Calculated properties

r2SCAN+rVV10 run on monoclinic LiFeW2O8 (C2/c), point defect Ni(Fe), substitution level 1/4 (remark: not the ground state; doubtful: it includes the strain energy of another functional's geometry) finished: energy of substitution = 2.09 eV
HSE06 run on tetragonal SrAuZnSi2 (I-4m2), neutral point defect V(Au), 25-atom cell, chemical potentials of the pure elements (remark: doubtful: it includes the strain energy of another functional's geometry) finished: E_form = 1.59 eV
rev-vdW-DF2 run on Se2PtS6 (C2/m) (remark: doubtful) finished: average electron effective mass = 0.45 m0
GGA-PBEsol run on tetragonal Zr3Au (P4/mmm) (remark: doubtful) finished: ⟨v_F⟩ = 2.847 10⁵ m/s
r2SCAN+rVV10 run on Ca2CrNbO6 (P21/c) (remark: not the ground state; doubtful: it includes the strain energy of another functional's geometry) finished: E_form = -3.13 eV per atom
GGA-PBEsol run on orthorhombic EuH2(001) slab (Pnma), film 6.9 angstroms in thickness finished: maximum atom-resolved spin moment = 6.617 Bohr magnetons
GGA-PBEsol run on Sr2Ag2NiO2Se2 (I4/mmm) finished: E_form = -1.30 eV per atom
MS1 run on trigonal SrZnO2(10-10) slab (P3121), film 16.3 angstroms in thickness finished: ionization energy = 4.29 eV
GGA-PBEsol run on tetragonal Sc5As4S (I4/m) (remark: without LO-TO splitting) finished: top zone-centre optical mode = 275 cm-1
r²SCAN run on tetragonal Al5N4P (I-4m2), neutral point defect V(Al) (site 3 of 3), 50-atom cell, chemical potentials of the pure elements finished: E_form = 5.82 eV
r²SCAN run on tetragonal BaRhAl6 (P4/mmm), point defect Si(Al) (next to 5 Al), substitution level 1/24 finished: DOS within ~0.4 eV of E_F = 0.341 states/eV per atom
LDA run on stannite Cu2CdSnS4 (I-42m), Na substituting for Cd, 1 in 4 finished: calculated gap between the highest occupied and lowest unoccupied levels = 0.000 eV
r2SCAN+D3(BJ) run on monoclinic NbMo3S7Se (Pm), neutral point defect Mo(i), supercell size: 24 atoms (remark: doubtful: the cells may differ in a second way, such as a distortion that only some of them made, so their differences needn't come from the stated change) finished: DOS within ~0.4 eV of E_F = 0.208 states/eV per atom
r²SCAN run on Fe10Si (C2/m), (100) surface, 14.9 Å film finished: magnetization M = 2.42 μB per atom
HISS+SOC run on rhombohedral Ta2VC2(11-20) slab (R-3m), film 9.2 angstroms in thickness finished: DOS within ~0.2 eV of E_F = 0.384 states/eV per atom
GGA-PBEsol run on Cs4Fe4TeI15 (P1) (remark: not the ground state) finished: maximum atom-resolved spin moment = 3.547 Bohr magnetons